Computed values

- (100)-oriented BaMn2C2 surface (I4/mmm, #139), 8.9-Å-thick slab: SevenNet-0 (machine-learned potential) surface energy 1.1 J/m^2
- In3Ga2P5 (Imm2), (010) surface, 10.1 Å film: r²SCAN surface energy 0.8 J/m^2